Computed values

## Al4BNP4 in R3m
B3PW91 results
cell volume per atom: 16.5 Å³/atom

## Ni2PtMn in P4/mmm
DFT-HSE06 results
calculated band-gap energy: 0.00 eV

## MnW3Ta2 in R-3m
r2SCAN+rVV10 results
magnetic moment per atom: 0.44 μB/atom

## K4Na2AsP in P-6m2
M08-HX results
calculated direct band gap: 2.449 eV